Simulation summary

When the reaction MoCp2* → Mo(Cp)* + (Cp)* on Mo/Si-terminated tetragonal MoSi2(110) is calculated with rev-vdW-DF2 (remark: this method puts whole depositions too far uphill), the ΔE of reaction with adsorbates at infinite separation is 0.05 eV.
We ran DFT-HSE06 on S at the O position in ordered Hf0.5Zr0.5O2 (space group Pc) (at an O site coordinated by 2 Hf and 1 Zr (mean distance 2.11 Å), magnetic moment 0 μB in charge state +2 and 1 μB in charge state +1, metastable configuration in charge state +1) (remark: a lower electronic state was found; one charge is never the lowest (negative U); one vibration describes it poorly; such values missed their lab check) and found that its HR factor, q = +2, starting at the q = +1 geometry is 44, its effective mode energy in charge state +2, one-dimensional +2/+1 configuration coordinate is 58 meV, its HR factor, q = +1, starting at the q = +2 geometry is 100 and its effective mode energy in charge state +1, one-dimensional +2/+1 configuration coordinate is 26 meV.
When Mn at the Sb position in rhombohedral Sb2Te3 is calculated with r²SCAN+rVV10, the number of unpaired electrons in the -1 charge state is 5 and the μ_Mn in the PAW sphere at defect charge state q = -1 is 4.34 Bohr magnetons.
We ran optB86b-vdW on r²SCAN geometries on Ta migration by the vacancy mechanism in Ti3SiC2 (space group P63/mmc) (starting from Ta on Si's site and a vacancy of Si, whose lowest pair has Ta moved to Ti's site) (remark: the same calculation in r2SCAN missed its lab check) and found that its Ea for diffusion at constant cv is 1.03 eV.
We ran ωB97M-V/SMD//B3LYP-D4 on the first intermediate of aqueous Si-N bond scission by acid hydrolysis with H3O⁺ in SiF3-NHSi(OH)3, a cluster representing silicon nitride (3 further explicit waters, etchant at 1 mol/L, associative path; at this point: adduct) and found that its Wiberg bond index of the Si–N bond to the leaving group is 0.78, its intrinsic atomic orbital (IAO) charge on the Si center is 2.01 e, its IAO partial charge of the leaving nitrogen atom is -1.22 e and its Si-O WBO (newly formed bond) is 0.36.
When the etch step (*O)SiF(CH3)2 + HF(g) → *OH + SiF2(CH3)2(g) (HF breaking the last Si-O back bond) on hydroxylated α-cristobalite SiO2(101) (4.9 OH/nm², single silanols) (supercell cross-section 1.63 nm²) is calculated with r²SCAN+rVV10, the highest occupied eigenvalue of the reacted slab, referenced to the vacuum level, with no gas-phase products present is -8.30 eV, the slab LUMO energy vs. vacuum after reaction, with any gas-phase product removed is -1.59 eV and the change in outward dipole moment per cell after the reaction step and removal of any gaseous product, relative to the surface before the step is -0.31 e Å.
When gaseous TaF4(OiPr) (name: tetrafluoro(isopropoxo)tantalum) is calculated with binary-encounter-Bethe (BEB) theory on Hartree-Fock orbitals with an ωB97M-V threshold (remark: not checked against measurements), the Maxwellian EII rate coefficient at kT_e = 2 eV is 6e-17 m³/s, the Maxwellian EII rate coefficient at kT_e = 3 eV is 8.4e-16 m³/s and the Maxwellian EII rate coefficient at kT_e = 5 eV is 8.8e-15 m³/s.
When MoF6 on hydroxylated wz-ZnO(0001) with 5.6 nm⁻² bridging OH (0.92 intact molecules per nm²) is calculated with RPBE-D3//r²SCAN+rVV10 (remark: not checked against measurements; partly dissociated, with a bond stretched by over 18%; the slab has an unscreened polarization field; a bond of the surface opens), the electronic adsorption energy ΔE_ads, exothermic negative is -2.69 eV.
We ran PBEsol on HSE06 geometries on a substitutional Te atom paired with a substitutional Te atom in Si (charge +1, spin 1/2, about C3v symmetry, nucleus: Si with 4 Si at 2.35 to 2.36 Å, 5.73 Å from the atom with the most spin, mean of 6 alike) (remark: probably depends on the cell's size) and found that its Voronoi atomic spin population ρ is 0.005 electrons.
When Y at the Al position paired with a vacancy on the Al sublattice in AlN (charge -1, spin 1, about Cs symmetry, nucleus: Al with 4 N at 1.86 to 1.90 Å, 1.86 Å from the atom with the most spin, mean of 2 alike) is calculated with DFT-HSE06 (remark: the sign means little, as η is near 1), the quadrupole coupling constant CQ(²⁷Al) is -3.23 MHz and the quadrupolar asymmetry parameter ηQ is 0.92.
When an In atom (neighbours O at 2.07, 2.10, 2.27, 2.39 and 2.44 Å; nearest metal Zn at 3.14 Å; 2.1 Å from the defect) with the most spin in its sphere at an O vacancy with one H 2.1 Å away (charge 0; as H on metal; the missing O was bonded to 2 In and 1 Zn; the metals nearest to the vacant site are In at 2.1 Å, In at 2.1 Å, Zn at 2.4 Å, Zn at 3.6 Å and Zn at 3.6 Å) in amorphous InGaZnO4 with a low mass density of 5.53 g cm⁻³ is calculated with DFT-r2SCAN (remark: not checked against measurements; a learned potential made the glass; the structure isn't a minimum in HSE06; it may ionize in a larger cell; this method's Ga and In couplings were 30 to 70% too small in two measured radicals; the isotropic part lacks core polarization; this form is never the stable one in HSE06), the isotropic hyperfine constant A_iso of ¹¹⁵In is 3338 MHz, the ¹¹⁵In A-tensor principal value (smallest by absolute value) is 3276 MHz, the principal value of A(¹¹⁵In) with the second-largest magnitude is 3280 MHz and the ¹¹⁵In HFCC (largest-magnitude principal component) is 3460 MHz.
When the reaction AsH3(g) → AsH2* + H* (dissociative adsorption; AsH2 goes to the Ga atom and H to the Sb atom) at two bonded surface atoms (bare Ga and bare Sb) on clean GaSb(110) surface (periodic surface cell, 1.58 nm²) is calculated with rev-vdW-DF2//r²SCAN+rVV10 (remark: r2SCAN+rVV10 missed its lab check on barriers), the energy barrier measured from the adsorbed state is 0.96 eV, the apparent activation energy (TS relative to the separated reactants) is 0.48 eV and the activation energy for the back reaction is 0.62 eV.
When SiHI2 on CoSi(100) (Co/Si termination) precovered by N,N′-diisopropylacetamidinate at 1.3 per nm² (1.56 nm² cell, iPr-amd: N,N'-diisopropylacetamidinate) is calculated with rev-vdW-DF2 (remark: this method missed its lab check on clean surfaces; a bond is so stretched that an adsorbate may be little more than its pieces; the clean surface's cell may differ in width), the change in E_ads with respect to the pristine surface (positive = less strongly bound) is 0.06 eV.
When Ir(acac)(CO)2 adsorbed on Ir(211) precovered with 7.7 NH per nm² (1.82 nm² cell, acac: acetylacetonate) is calculated with rev-vdW-DF2 (remark: it may split as it lands), the nearest-neighbor distance from adsorbate Ir to surface Ir is 2.64 Å, the shortest C–Ir bond length between adsorbate and surface is 2.00 Å, the shortest O–Ir bond length between adsorbate and surface is 2.11 Å, the maximum C–C bond distance in the adsorbate is 1.51 Å, the maximum C–O bond distance in the adsorbate is 1.35 Å and the r(Ir–O) within the adsorbate is 2.19 Å.
When the etch step (*N)2SiF2 + HCl(g) → (*N)SiClF2 + *NH (HCl breaking the Si-N back bond; once the site has reacted with 1 HF; the site also has a dative bond to *NH2) on β-Si3N4(0001) with F and NH coverages of 6.0 and 6.0 nm⁻² (supercell cross-section 1.50 nm²) is calculated with r²SCAN+rVV10 (remark: one edge is a state of the slab's back; other bonds change too), the calculated thin-slab band gap including surface states with the products adsorbed is 4.63 eV.
We ran r²SCAN+rVV10 on rescaled r²SCAN geometries on S trapped at a vacancy of Ir in IrSi (space group Pnma) (S next to 4 Si and 1 Ir, including the vacancy's formation, S taken from S2 gas, removed Ir referred to the pure element) (remark: not checked against measurements) and found that its dissolution energy neglecting zero-point vibrations is 1.71 eV and its E_sol incl. r2SCAN ZPE is 1.75 eV.
When the reaction CH3C(CH)O* → CH3CCH* + O* on Co/Si-terminated CoSi2(110) is calculated with optB88-vdW//rev-vdW-DF2 (remark: not checked against measurements), the ΔE of reaction with adsorbates at infinite separation is -1.11 eV.
We ran RPBE//r²SCAN+rVV10 on the reaction CCl4(g) → CCl3* + Cl* (dissociative adsorption; CCl3 goes to the As atom and Cl to the Ga atom) at two top atoms that face each other across a trough (bare Ga and bare As) on clean GaAs(110) surface (periodic surface cell, 1.35 nm²) (remark: r2SCAN+rVV10 missed its lab check on barriers; its electronic state is in doubt; the path was followed in a higher electronic state) and found that its energy barrier measured from the adsorbed state is 0.56 eV, its apparent activation energy (TS relative to the separated reactants) is 0.84 eV, its activation energy for the back reaction is 1.12 eV and its overall reaction barrier, maximum energy rise from any state to a subsequent state is 0.84 eV.
When gaseous CoF(iPr-amd) (name: (N,N'-diisopropylacetamidinato)fluorocobalt) is calculated with B2GP-PLYP-D3(BJ)//ωB97X-D3(BJ) (remark: not checked against measurements; a ground state's spin is unsure), the adiabatic IE is 7.66 eV.
We ran RPBE//rev-vdW-DF2 on the reaction Ti(N(CH3)2)4* → Ti(CH3NCH2)(N(CH3)2)3* + H* on Si-terminated C54-TiSi2(111) precovered with 8.8 Cl per nm² (cell cross-section 1.82 nm^2) (remark: the surface itself rearranges; an adsorbed state may be short-lived; only a state on top of the layer, and a chemisorbed one may have been missed; the layer has a lower arrangement that the search missed; the layer rearranges into a higher form than its reference, and a lower one may exist; may include a further rebuilding of the surface; the reactant is unbound in this method, so this means little) and found that its ETS − EIS, with the adsorbed reactant as initial state is 3.27 eV.
We ran DFT-r2SCAN on a silicon dangling bond back-bonded to three silicon atoms near the interface of SiO2 with Si(001) (model #3) (0.8 Å into the Si from interface 2, total charge 0, reaction: Si• + H2O → Si-OH + H) (remark: one path at one site in one model; the bonds that change differ from those named; the released atom ends up bonded, not free; an end point may not be fully relaxed; the reactants have a lower arrangement; not checked against measurements) and found that its initial-state energy relative to the isolated neutral dangling bond and gas-phase H2O is -0.08 eV.
We ran DFT-r2SCAN on Zr at the Hf position paired with an interstitial N atom in monoclinic HfO2 (charge -1, on the O site with 3 Hf at 2.04 to 2.14 Å, atom: N with 1 O at 1.51 Å, 2 Hf at 2.11 to 2.20 Å and 1 Zr at 2.22 Å, part of the defect) and found that its ground-state partial charge on nitrogen from Bader analysis is -0.89 e.
We ran PBE0-D3(BJ)//ωB97X-D3(BJ) on the ligand exchange Ta(N(CH3)2)5 + SiH2Cl2 → TaH(N(CH3)2)4 + SiHCl2N(CH3)2 in the gas phase (remark: not checked against measurements) and found that its enthalpy change at 298 K from the separated reactants to the singlet activated complex of step 1 of 2 is 6.1 kJ mol⁻¹.
When the reaction O(surface) + 2 HF(g) → 2 F(surface) + H2O(g) on initially bare tetragonal SrTiO3(001), SrO-ended, after replacing 7.4 O per nm² by 2 F each (1.21 nm² cell) is calculated with RPBE//r²SCAN+rVV10 (remark: not checked against measurements; a rebuilt layer, which a real surface needn't reach), the mean ΔE_rxn from zero up to this coverage is -2.30 eV and the mean energy of reaction for raising the coverage from 5.0 per nm² to this value is -1.85 eV.
We ran HSE06 on r²SCAN geometries on an extra Ag atom in amorphous Al2O3 (Fermi level at mid-gap) (remark: not checked against measurements; a learned potential made the glass) and found that its q of the most stable charge state is 1 e.
When Ga at the Al position paired with a native O interstitial in sapphire (Al2O3) (most stable geometry for each charge state) is calculated with DD-r²SCAN (remark: not checked against measurements), the (-2/0) level relative to the valence band maximum is 5.28 eV, the pressure coefficient of the (0/-2) charge transition level with respect to the valence band edge is 10 meV/GPa and the rate of change with pressure of EC − ET for the (0/-2) level is 40 meV/GPa.
We ran DFT-r2SCAN on Si at the Zr position paired with a vacancy on the O sublattice in monoclinic ZrO2 (q = 0, 3-fold coordinated O site, host O–Zr bond lengths 2.05–2.16 Å) and found that its mean Bader charge on 2 O atoms at 2.1 Å from the defect centre is -1.48 e, its QTAIM charge of a single Zr atom 2.4 Å away from the defect centre is 2.55 e, its QTAIM charge of a single O atom 2.7 Å away from the defect centre is -1.49 e, its QTAIM charge of a single O atom 2.8 Å away from the defect centre is -1.29 e, its QTAIM charge of a single O atom 2.9 Å away from the defect centre is -1.29 e and its mean Bader charge on 2 O atoms at 3.0 Å from the defect centre is -1.34 e.
We ran rev-vdW-DF2 on the reaction Ni(tmeda)Cl2* + H* → Ni(tmeda)Cl* + HCl* on Ni/Si-terminated NiSi(111) precovered with 2.6 H per nm² (1.54 nm² cell, tmeda: tetramethylethylenediamine) and found that its r(Ni···Cl) of the scissile bond in the transition structure is 2.86 Å, its Cl···H distance in the TS geometry (bond making) is 1.49 Å, its imaginary frequency of the transition state (magnitude, rigid slab) is 206 cm-1, its net adsorbate charge at the transition state from Bader analysis is -0.18 e and its ΔZPE‡ (forward) is -0.11 eV.
When aqueous-phase scission of the vanadium–oxygen bond in VO(OH)2-OVO(OH)2 (a molecular model for V2O5) by HCl (1 M pre-complexed etchant, +3 explicit H2O, new metal-ligand bond forms first) is calculated with PBE0-D3(BJ)/SMD//B3LYP-D4 (remark: this method missed its lab check; the metal has fewer neighbors than in many solids, so may react far more easily than its film; the metal may hold too few waters; ωB97M-V's barriers on metals are below measured ones; forms with a further bridge, which can be much lower, were left out), the ΔG‡(25 °C, largest rise from reactants or any earlier minimum) is 55.1 kJ mol⁻¹ and the log10(k_Eyring/s⁻¹) per bond at 25 °C with 1 mol/L pre-associated etchant is 3.1.
When Pt_Si near the Si4O5N2/Si(001) interface (3.4 Å deep in Si, measured from interface 1) is calculated with TASK (remark: one site in one model; shallow levels aren't counted), the q(EF = E_VBM), Si is 0.00 e and the charge state of lowest formation energy at the Si conduction band minimum is -1 e.
When H_i in a-In-Sn-Zn-O (In:Sn:Zn = 4:1:1) (electron chemical potential at the CBM, ½H2 as the reservoir) is calculated with DFT-HSE06 (remark: a learned potential made the glass; not checked against measurements; some of its traps are shallow in r2SCAN, and may ionise in a larger cell), the standard deviation of the defect formation energy across sites (q = -1) is 0.53 eV.
We ran B3LYP-D4/C-PCM on the second transition state in the aqueous cleavage of the Si-N bond of Si(OSiH3)(NH2)2-NHSiH3 (a cluster model of silicon oxynitride) by HF2⁻ with NH4⁺ (3 further explicit waters, etchant at 1 mol/L, its parts already together, associative path; at this point: 2 H transfers) and found that its d(Si–N) for the bond to the leaving group is 1.720 Å and its absolute value of the imaginary frequency is 632 cm-1.